rev-vdW-DF2 predicts that the reaction Mo(CO)6* + O* → Mo(CO)5* + CO2* on Mo(321) (remark: this method missed its lab check; a lower path, on which other bonds change too, may exist) has an activation barrier from the separately adsorbed reactants of 2.25 eV. optB88-vdW//rev-vdW-DF2 predicts that the reaction Ru(PhEt)(chd)* + O* → Ru(cyclo[CH2CHCHCHCHCH])(PhEt)* + OH* on Ru(0001) precovered with 5.0 O per nm² (1.59 nm² cell, PhEt: ethylbenzene, chd: 1,3-cyclohexadiene) (remark: the same calculation in rev-vdW-DF2 missed its lab check on clean surfaces' barriers) has an activation barrier from the separately adsorbed reactants of 1.96 eV.